DFT results

Within HSE06 on r2SCAN geometries, a Zn atom (bonded to 4 O; 2.41 Å from the defect) at interstitial H (charge +1; as a hydroxyl; nearest metals Zn at 2.4 Å, In at 2.6 Å, In at 2.7 Å, Zn at 2.9 Å and Zn at 3.0 Å) in amorphous InGaZnO4 cooled from the melt at 3 K/ps (remark: such values missed their lab check; a learned potential made the glass) is found to have a quadrupole coupling C_Q of ⁶⁷Zn of 14.9 MHz.

Within rev-vdW-DF2//r2SCAN+rVV10, a neutral Sn atom on Si's site in 4H-SiC(000-1) with hydrogen surface termination (0.98 nm² supercell) (remark: r2SCAN+rVV10 missed its lab check) is found to have a segregation energy from the sixth atomic layer to the second atomic layer (negative if favourable) of -0.17 eV and a segregation energy from the sixth atomic layer to the fourth atomic layer (negative if favourable) of 0.01 eV.

A gain peak (mostly the O-H stretch of OH bonded to Hf; the higher in wavenumber of 2 such) in the infrared difference spectrum (after less before, reacting groups only, field normal to the surface, 20 cm-1 line width) of the step Hf-O-H* + SiCl4 → Hf-O-SiCl3* + HCl (earlier: HfCl4 binds at O-H and loses Cl as HCl, then H2O replaces the grafted group's Cl with OH, releasing HCl (three times)) on hydroxylated α-cristobalite SiO2(101) (single silanols, 4.9 OH/nm²) (cell area 1.6 nm²) was studied in r2SCAN+rVV10 (remark: such values missed their lab check in r2SCAN+rVV10; the product may have lower forms), where its harmonic wavenumber equals 3862 cm-1.

Si dangling bond back-bonded to two N and one O near the Si2N2O/Si(001) interface (3.5 Å into the amorphous Si2N2O from interface 1, total charge +1, reaction: among the atoms of Si-H + H on an anion, a step that breaks O-H and forms H-H) was studied in r2SCAN (remark: one path at one site in one model; a more direct path may be much lower; the H2 is bound to the site; the end was held apart, and is no minimum; a doubtful saddle; no saddle lies above both ends; only H's modes are counted; not checked against measurements), where its zero-point correction to the forward barrier (with hydrogen) equals -0.099 eV, its zero-point correction to the forward barrier (with deuterium) equals -0.070 eV, its zero-point correction to the reverse barrier (with hydrogen) equals 0.000 eV, its zero-point correction to the reverse barrier (with deuterium) equals 0.000 eV, its zero-point correction to the reaction energy (with hydrogen) equals -0.099 eV and its zero-point correction to the reaction energy (with deuterium) equals -0.070 eV.

rutile TiO2 with 1 Ge for Ti in 8 formula units ((110) film at +2% biaxial strain, space group Cm) was studied in PBEsol (remark: not checked against measurements; for one orientation of the dopants), where its calculated band gap equals 1.79 eV.

NHNH adsorbed on the Ru(0001) surface precovered with 9.8 × 10^14 F atoms/cm² (surface cell area 1.02 nm²) was studied in r2SCAN+rVV10//rev-vdW-DF2 (remark: the same calculation in rev-vdW-DF2 missed its lab check on clean surfaces), where its adsorption energy (negative if bound) equals -2.67 eV and its change in adsorption energy from the clean surface (positive if weaker) equals 0.20 eV.

Co substituting for Al at the Σ3 (112)[1-10] symmetric tilt grain boundary in CsCl-type NiAl (solute coverage 1.24 atoms/nm²) was studied in r2SCAN (remark: not checked against measurements), where its segregation energy from the same sort of site in bulk NiAl (negative if bound) (most stable site) equals -0.29 eV.

Within PBEsol on rescaled r2SCAN geometries, a freestanding 1.81-nm-thick (110)-oriented thin film of molybdenum disilicide (MoSi2) (I4/mmm) (8 atomic layers thick, top surface covered by an ordered fluorine overlayer at 5.6 atoms nm⁻², T = 300 K, current ∥ [1-1-1]) (remark: not checked against measurements) is found to have a ballistic conductance per width of 6.19 G₀/nm, a ballistic conductance per cross-sectional area of 0.266 ×10¹⁵ S/m², a ratio to the bulk's ballistic conductance per area of 1.71, a ratio to the bulk's conductivity (at the same constant relaxation time) of 0.931 and a ratio to the clean film's ballistic conductance (along the same crystal direction) of 0.848.